Calculated properties

low-density amorphous InGaZnO4 (5.24 g/cm³), In atom (bonded to 5 O; to 4 O without the defect; 3.98 Å from the defect) at an O vacancy (charge 0; the missing O was bonded to 1 In and 2 Zn; nearest metals Zn at 1.6 Å, In at 1.8 Å, Zn at 2.1 Å, Zn at 3.8 Å and In at 4.0 Å); r2SCAN meta-GGA (remark: such values missed their lab check, which had only other elements; a learned potential made the glass); C_Q (e²qQ/h) of ¹¹⁵In: 188 MHz; η (EFG): 0.64
TaN (P-6m2), Ni solute, rich limits set by the pure elements or spontaneous vacancies, ignoring other compounds; r2SCAN meta-GGA (remark: this method missed its lab check; may not be converged with the cell's size; this route is in doubt); equilibrium Ea for N-vacancy-assisted diffusion from the ground-state site, Ta-rich: 6.52 eV; equilibrium activation energy Q for diffusion via N vacancies in the N-rich limit, measured from its lowest-energy site: 14.48 eV
dissociative ionization of gaseous Ir(OH)3 by electron impact to give Ir(OH)2 + OH⁺ + 2 e⁻; r²SCAN-D4//ωB97X-D3(BJ) (remark: not checked against measurements; a ground state's spin is unsure); thermochemical onset at 0 K: 16.32 eV
gaseous MnH(CO), name: carbonylhydridomanganese; PBE0-D3(BJ)//ωB97X-D3(BJ) (remark: not checked against measurements); vertical ionization energy: 7.46 eV; first adiabatic ionization energy: 6.89 eV; vertical electron affinity: 0.54 eV; adiabatic electron affinity EA_ad: 0.59 eV; VDE (anion): 0.61 eV
perovskite SrTiO3 with 4 La for Sr and 4 Ga for Ti in 8 formula units, one quasi-random cell, stress-free, space group P1; r²SCAN+rVV10 (remark: not checked against measurements); O-projected weight of the valence band edge: 0.95; Ti character of the CBM: 0.87; O character of the CBM: 0.09
adsorbed AlFI on Al/Ir-terminated IrAl(110); RPBE//rev-vdW-DF2 (remark: the same calculation in rev-vdW-DF2 missed its lab check; some starts fell apart, so it may be short-lived); ΔE_form (ref. Al(s), HF(g), HI(g), H2(g)): -3.69 eV
superlattice of alternating rutile TiO2 and ZrO2 layers in the (110) orientation, 1 and 1 cation planes in turn, stress-free, space group Pc, the ideal rutile cell's axes a ≤ b; r²SCAN+rVV10 (remark: not checked against measurements; undoped rutile TiO2 comes out much too soft); polar displacement parallel to a averaged over titanium sites: 0.135 Å; average b-axis polar displacement of titanium atoms: 0.135 Å; average c-axis polar displacement of titanium atoms: 0.067 Å
gas-phase dissociative electron attachment e⁻ + Hf(NHMe)4 → Hf(NHMe)3 + NHMe⁻; r²SCAN-D4//ωB97X-D3(BJ) (remark: not checked against measurements); thermochemical onset at 0 K: 3.76 eV